First-principles data

Task: estimate the r2SCAN result for Fe(OH)2F [Cm].
Answer: V/N 10 Å³ per atom

Task: estimate the r2SCAN result for caesium hexafluorohafnate (Cs2HfF6) [P-3m1, trigonal].
Answer: ρ_calc 5.27 g/cm3, E_hull (compound itself excluded from the hull) -43 meV per atom and energy of cohesion 5.17 eV atom⁻¹

Task: estimate the HSE06 result for sodium lanthanum oxide (NaLaO2) [Pnma, orthorhombic].
Answer: computed energy band gap 5.3 eV

Q: What does r²SCAN+rVV10 give for Ba3PN [Pm-3m, cubic]?
A: The V/N is 31 Å³ per atom.

Q: What does PBE give for FeN2 [Pnnm]?
A: The V/N is 8 Å³ per atom.

Task: estimate the r2SCAN result for KSb(PO4)2 [R-3m, rhombohedral].
Answer: ρ_calc 3.05 g/cm3 and energy of cohesion 4.82 eV atom⁻¹

Task: estimate the r²SCAN+rVV10 result for tellurium(IV) fluoride (TeF4) [I41/amd, tetragonal].
Answer: ρ_calc 5.16 g/cm3, E_hull (compound itself excluded from the hull) 222 meV per atom and energy of cohesion 3.26 eV atom⁻¹
In experiments on TeF4 (orthorhombic, P212121), the density is 4.22 g/cm³ (single crystal, pycnometry).

Task: estimate the r²SCAN+rVV10 result for monoclinic ZrO2 [P21/c].
Answer: ρ_calc 5.84 g/cm3, E_hull (compound itself excluded from the hull) -375 meV per atom and energy of cohesion 7.69 eV atom⁻¹
Experiment gives ZrO2 (P21/c) a density of 5.7 g/cm³ (monoclinic) and a cohesive energy of 7.59 eV per atom (atomization enthalpy at 298 K, from measured heats, thermochemical cycle).

Q: What does r²SCAN+rVV10 give for CsMn2SbO [I4mm, tetragonal]?
A: The V/N is 23 Å³ per atom.

Task: estimate the r2SCAN result for Na3Fe5O8 [P1].
Answer: ρ_calc 3.88 g/cm3 and energy of cohesion 4.72 eV atom⁻¹

Task: estimate the r²SCAN+rVV10 result for Ti5Sn2S12 [C2/m, monoclinic].
Answer: ρ_calc 3.47 g/cm3, E_hull (compound itself excluded from the hull) 32 meV per atom and energy of cohesion 4.88 eV atom⁻¹

Task: estimate the r²SCAN+rVV10 result for (H3O)Co2F7·2H2O [Cm, monoclinic].
Answer: energy of cohesion 3.77 eV atom⁻¹